DFT results

* C7H5Cl2NS (P21/c): r²SCAN+rVV10 formation energy per atom 0.0 eV/atom
* CsAsIF3 (C2/m): r²SCAN Cs-site Vzz 2.90 ×10²¹ V/m², cesium electric field gradient (EFG) asymmetry parameter 0.92, Cs NQCC (absolute value) 0.240 MHz, position of the highest-frequency peak in the cesium NQR spectrum 0.047 MHz, As-site Vzz -23.2 ×10²¹ V/m², arsenic electric field gradient (EFG) asymmetry parameter 0.04
* Cs2Cu3SnF12 (R-3m): r²SCAN+U average Bader charge of Cs 0.95 e, average Bader charge of Cu 1.45 e, average Bader charge of Sn 2.82 e, average Bader charge of F -0.76 e
* CsUSe2 (R-3m): r²SCAN+rVV10 interband part of Im ε(ω) at a photon energy of 0.5 eV 9.0, interband part of Im ε(ω) at a photon energy of 0.75 eV 5.6, interband part of Im ε(ω) at a photon energy of 1 eV 3.5, interband part of Im ε(ω) at a photon energy of 1.25 eV 2.0, interband part of Im ε(ω) at a photon energy of 1.5 eV 2.5, interband part of Im ε(ω) at a photon energy of 2 eV 0.90
* Zr6Co2Au (Immm): r²SCAN formation energy per atom -0.2 eV/atom
* K2Cr2TiS6 (C2/m): r²SCAN highest spin moment in any atom-centred sphere 2.73 μ_B
* CaAg6Ga2 (P4/mmm): r²SCAN interband part of Im ε(ω) at a photon energy of 0.5 eV 79, interband part of Im ε(ω) at a photon energy of 0.75 eV 78, interband part of Im ε(ω) at a photon energy of 1 eV 46, interband part of Im ε(ω) at a photon energy of 1.25 eV 27, interband part of Im ε(ω) at a photon energy of 1.5 eV 16, interband part of Im ε(ω) at a photon energy of 2 eV 9.0
* BaGaSb (P3m1): r²SCAN+rVV10 valence-band hole effective mass within the ab plane 0.24 mₑ, hole eff. mass (c direction) 0.62 mₑ
* Na2CaCeSe4 (P2/m): r²SCAN+rVV10 volume per atom 26 Å^3/atom
* MgPdZn2 (I4/mmm): r²SCAN nearest-neighbour Mg–Pd distance 2.68 Å, distance between nearest zinc atoms 2.68 Å
* SrScCmO4 (Cmc21): r²SCAN M_tot 0.00 μB per formula unit
* Cu11Sb3 (Amm2): r²SCAN bare Drude plasma energy 4.69 eV, minimum unscreened ħω_p over polarizations 3.73 eV, lowest-energy plasmon 15.53 eV, plasmonic FOM (−Re ε/Im ε) at 633 nm 0.28, solar-weighted absorptance of an optically thick sample 34 %, daylight transmission at 10 nm thickness 19 %
* LaNiCu4 (P-6m2): r²SCAN ε′(633 nm) -8.0, ε2 at 633 nm 17
* LiAg(BF4)2 (P-3m1): r²SCAN shifted to the HSE06 gap zero-frequency electronic refractive index 1.39, high-frequency dielectric constant 1.93, real refractive index (589 nm) 1.39, birefringence in the long-wavelength limit 0.001, birefringence value (Δn) at λ = 589 nm 0.001, V-number 120
* CaRhB4 (Cmmm): r²SCAN average interband contribution to Im(ε) in the 800–2500 nm range 10
* iron(III) tellurite (Pnma): r²SCAN+U volume per atom 13 Å^3/atom
* ScHf5Zn6 (Immm): r²SCAN intensity reflection coefficient at 450 nm 54 %, intensity reflection coefficient at 550 nm 56 %, intensity reflection coefficient at 633 nm 55 %, intensity reflection coefficient at 650 nm 55 %
* C10H14MnO12 (C2/c): r²SCAN+U+rVV10 Nv at 300 K 6.4e+20 cm^-3, VB1–VB2 splitting in the spin channel of the VBM 0.00 eV, ΔE to VB top of opposite spin 0.52 eV
* ScPdGa5 (P4/mmm): r²SCAN incompressibility 93 GPa
* AgAu4Zn4 (I4/m): r²SCAN Ag 4d PDOS at EF (states/eV/Ag atom) 0.041, Au 5d PDOS at EF (states/eV/Au atom) 0.066, Zn 3d PDOS at EF (states/eV/Zn atom) 0.006
* ordered Hf1.5Zr1.5In (Pmmm): r²SCAN bare Drude plasma energy 3.44 eV, minimum unscreened ħω_p over polarizations 3.29 eV, lowest-energy plasmon 14.83 eV, plasmonic FOM (−Re ε/Im ε) at 633 nm 0.26, solar-weighted absorptance of an optically thick sample 38 %, daylight transmission at 10 nm thickness 24 %
* Ca5ZnPb3 (P63/mcm): r²SCAN density of states at the Fermi level with spin-orbit coupling 0.68 per eV per atom
* SrLaAgS3 (C2/m): HSE06 calculated Eg^dir 1.87 eV, calculated band gap including spin-orbit coupling 1.85 eV
* YCo2AsN (Cmcm): r²SCAN Y 4d PDOS at EF (states/eV/Y atom) 0.22, Co 3d PDOS at EF (states/eV/Co atom) 0.92, As 4s PDOS at EF (states/eV/As atom) 0.023, As 4p PDOS at EF (states/eV/As atom) 0.20, N 2p PDOS at EF (states/eV/N atom) 0.21